Formula, Symmetry, System, Theory, Remark, Result, experiment
wurtzite GaP, No. 186, "+1.5% biaxial strain in the (10-10) plane, other dimensions held", r2SCAN, -, static εr 11.5, "unstrained GaP (zincblende, F-43m): static permittivity = 11 (300 K)"
ScCsS2, No. 15, -, LDA, -, hole effective mass (harmonic mean over directions) 1.460 m_e, -
ZnPdYGe2, No. 119, -, LDA, -, cell volume per atom 17.1 Å³ per atom, -
Hg5S4Se, I-4, -, PBEsol, -, K0 58 GPa, -
Ga4InP3Sb2, No. 160, -, PBEsol, -, K0 64 GPa, -
Cd5S2Te3, I-4m2, -, MACE-MPA-0 (machine-learned potential), -, cell volume per atom 32.2 Å³ per atom, -
Ta3MoN4, P-6m2, -, HSE06, -, formation energy -1.03 eV/atom, -
Hf2NbTe6, P-31m, -, HISS, doubtful: it includes the strain energy of another functional's geometry, HfTe2–NbTe2 mixing energy (P-3m1 endmembers as reference) 56.47 meV/atom, -